According to binary-encounter-Bethe (BEB) theory on G0W0 levels//ωB97X-D3(BJ), gaseous CoI (name: cobalt monoiodide) (remark: not checked against measurements) has a Maxwellian electron-impact ionization rate coefficient at Te = 2 eV of 6.1e-16 m³/s, a Maxwellian electron-impact ionization rate coefficient at Te = 3 eV of 3.7e-15 m³/s, a Maxwellian electron-impact ionization rate coefficient at Te = 5 eV of 1.9e-14 m³/s and a Maxwellian electron-impact ionization rate coefficient at Te = 10 eV of 7.6e-14 m³/s. At the binary-encounter-Bethe (BEB) theory on G0W0 levels//ωB97X-D3(BJ) level, gaseous Fe(acac)3 (name: tris(acetylacetonato)iron) (remark: not checked against measurements) shows a Maxwellian electron-impact ionization rate coefficient at Te = 2 eV of 1.6e-15 m³/s, a Maxwellian electron-impact ionization rate coefficient at Te = 3 eV of 1.1e-14 m³/s, a Maxwellian electron-impact ionization rate coefficient at Te = 5 eV of 6.7e-14 m³/s and a Maxwellian electron-impact ionization rate coefficient at Te = 10 eV of 3.5e-13 m³/s. At the binary-encounter-Bethe (BEB) theory on G0W0 levels//ωB97X-D3(BJ) level, gaseous Ru(CO)3(thf) (name: tricarbonyl(tetrahydrofuran)ruthenium) (remark: not checked against measurements) shows a Maxwellian electron-impact ionization rate coefficient at Te = 2 eV of 1.4e-15 m³/s, a Maxwellian electron-impact ionization rate coefficient at Te = 3 eV of 8.1e-15 m³/s, a Maxwellian electron-impact ionization rate coefficient at Te = 5 eV of 4.2e-14 m³/s and a Maxwellian electron-impact ionization rate coefficient at Te = 10 eV of 2e-13 m³/s. At the binary-encounter-Bethe (BEB) theory on Hartree-Fock orbitals with an ωB97M-V threshold level, gaseous WClBr4 (name: tetrabromochlorotungsten) (remark: not checked against measurements; its ionization threshold is unsure) shows a Maxwellian electron-impact ionization rate coefficient at Te = 2 eV of 5.6e-16 m³/s and a Maxwellian electron-impact ionization rate coefficient at Te = 3 eV of 4.8e-15 m³/s. According to binary-encounter-Bethe (BEB) theory on G0W0 levels//ωB97X-D3(BJ), gaseous SbS2 (name: antimony disulfide) (remark: not checked against measurements) has a Maxwellian electron-impact ionization rate coefficient at Te = 2 eV of 7e-16 m³/s, a Maxwellian electron-impact ionization rate coefficient at Te = 3 eV of 4.9e-15 m³/s, a Maxwellian electron-impact ionization rate coefficient at Te = 5 eV of 2.7e-14 m³/s and a Maxwellian electron-impact ionization rate coefficient at Te = 10 eV of 1.2e-13 m³/s. At the binary-encounter-Bethe (BEB) theory on G0W0 levels//ωB97X-D3(BJ) level, gaseous BMe(OH2) (name: aqua(methyl)boron) (remark: not checked against measurements) shows a Maxwellian electron-impact ionization rate coefficient at Te = 2 eV of 2.3e-16 m³/s, a Maxwellian electron-impact ionization rate coefficient at Te = 3 eV of 1.7e-15 m³/s, a Maxwellian electron-impact ionization rate coefficient at Te = 5 eV of 1.1e-14 m³/s and a Maxwellian electron-impact ionization rate coefficient at Te = 10 eV of 5.5e-14 m³/s. At the binary-encounter-Bethe (BEB) theory on G0W0 levels//ωB97X-D3(BJ) level, gaseous W(PF3) (name: (trifluorophosphine)tungsten) (remark: not checked against measurements; a ground state's spin is unsure) shows a Maxwellian electron-impact ionization rate coefficient at Te = 2 eV of 1.6e-15 m³/s, a Maxwellian electron-impact ionization rate coefficient at Te = 3 eV of 7.6e-15 m³/s, a Maxwellian electron-impact ionization rate coefficient at Te = 5 eV of 3.2e-14 m³/s and a Maxwellian electron-impact ionization rate coefficient at Te = 10 eV of 1.2e-13 m³/s. According to binary-encounter-Bethe (BEB) theory on G0W0 levels//ωB97X-D3(BJ), gaseous Ru(PhEt)(chd) (name: (1,3-cyclohexadiene)(ethylbenzene)ruthenium) (remark: not checked against measurements) has a Maxwellian electron-impact ionization rate coefficient at Te = 2 eV of 3.1e-15 m³/s, a Maxwellian electron-impact ionization rate coefficient at Te = 3 eV of 1.7e-14 m³/s, a Maxwellian electron-impact ionization rate coefficient at Te = 5 eV of 8.2e-14 m³/s and a Maxwellian electron-impact ionization rate coefficient at Te = 10 eV of 3.6e-13 m³/s. At the binary-encounter-Bethe (BEB) theory on G0W0 levels//ωB97X-D3(BJ) level, gaseous Mo(CO)4(SMe2) (name: tetracarbonyl(dimethyl sulfide)molybdenum) (remark: not checked against measurements) shows a Maxwellian electron-impact ionization rate coefficient at Te = 2 eV of 1.6e-15 m³/s, a Maxwellian electron-impact ionization rate coefficient at Te = 3 eV of 8.9e-15 m³/s, a Maxwellian electron-impact ionization rate coefficient at Te = 5 eV of 4.5e-14 m³/s and a Maxwellian electron-impact ionization rate coefficient at Te = 10 eV of 2.1e-13 m³/s. At the binary-encounter-Bethe (BEB) theory on G0W0 levels//ωB97X-D3(BJ) level, gaseous InH2(iPr) (name: dihydrido(isopropyl)indium) (remark: not checked against measurements) shows a Maxwellian electron-impact ionization rate coefficient at Te = 2 eV of 4.4e-16 m³/s, a Maxwellian electron-impact ionization rate coefficient at Te = 3 eV of 3.4e-15 m³/s, a Maxwellian electron-impact ionization rate coefficient at Te = 5 eV of 2.1e-14 m³/s and a Maxwellian electron-impact ionization rate coefficient at Te = 10 eV of 1e-13 m³/s. At the binary-encounter-Bethe (BEB) theory on G0W0 levels//ωB97X-D3(BJ) level, gaseous Sn(OH) (name: hydroxotin) (remark: not checked against measurements) shows a Maxwellian electron-impact ionization rate coefficient at Te = 2 eV of 9.6e-16 m³/s, a Maxwellian electron-impact ionization rate coefficient at Te = 3 eV of 4.4e-15 m³/s, a Maxwellian electron-impact ionization rate coefficient at Te = 5 eV of 1.8e-14 m³/s and a Maxwellian electron-impact ionization rate coefficient at Te = 10 eV of 6.5e-14 m³/s. At the binary-encounter-Bethe (BEB) theory on G0W0 levels//ωB97X-D3(BJ) level, gaseous Mo(OH) (name: hydroxomolybdenum) (remark: not checked against measurements) shows a Maxwellian electron-impact ionization rate coefficient at Te = 2 eV of 9.3e-16 m³/s, a Maxwellian electron-impact ionization rate coefficient at Te = 3 eV of 5e-15 m³/s, a Maxwellian electron-impact ionization rate coefficient at Te = 5 eV of 2.2e-14 m³/s and a Maxwellian electron-impact ionization rate coefficient at Te = 10 eV of 8.4e-14 m³/s. At the binary-encounter-Bethe (BEB) theory on G0W0 levels//ωB97X-D3(BJ) level, gaseous Y(SH) (name: (sulfanyl)yttrium) (remark: not checked against measurements) shows a Maxwellian electron-impact ionization rate coefficient at Te = 2 eV of 2.9e-15 m³/s, a Maxwellian electron-impact ionization rate coefficient at Te = 3 eV of 1.2e-14 m³/s, a Maxwellian electron-impact ionization rate coefficient at Te = 5 eV of 4.3e-14 m³/s and a Maxwellian electron-impact ionization rate coefficient at Te = 10 eV of 1.3e-13 m³/s. At the binary-encounter-Bethe (BEB) theory on Hartree-Fock orbitals with an ωB97M-V threshold level, gaseous BMe2(NiPr2) (name: (diisopropylamino)dimethylborane) (remark: not checked against measurements) shows a Maxwellian electron-impact ionization rate coefficient at Te = 2 eV of 4.5e-16 m³/s, a Maxwellian electron-impact ionization rate coefficient at Te = 3 eV of 3.8e-15 m³/s, a Maxwellian electron-impact ionization rate coefficient at Te = 5 eV of 2.8e-14 m³/s and a Maxwellian electron-impact ionization rate coefficient at Te = 10 eV of 1.6e-13 m³/s. According to binary-encounter-Bethe (BEB) theory on G0W0 levels//ωB97X-D3(BJ), gaseous BHMe2 (name: dimethylborane) (remark: not checked against measurements) has a Maxwellian electron-impact ionization rate coefficient at Te = 2 eV of 1.2e-16 m³/s, a Maxwellian electron-impact ionization rate coefficient at Te = 3 eV of 1.3e-15 m³/s, a Maxwellian electron-impact ionization rate coefficient at Te = 5 eV of 1e-14 m³/s and a Maxwellian electron-impact ionization rate coefficient at Te = 10 eV of 5.8e-14 m³/s. According to binary-encounter-Bethe (BEB) theory on G0W0 levels//ωB97X-D3(BJ), gaseous Si(iPr)F2 (name: difluoro(isopropyl)silicon) (remark: not checked against measurements) has a Maxwellian electron-impact ionization rate coefficient at Te = 2 eV of 2.2e-16 m³/s, a Maxwellian electron-impact ionization rate coefficient at Te = 3 eV of 1.9e-15 m³/s, a Maxwellian electron-impact ionization rate coefficient at Te = 5 eV of 1.4e-14 m³/s and a Maxwellian electron-impact ionization rate coefficient at Te = 10 eV of 8e-14 m³/s.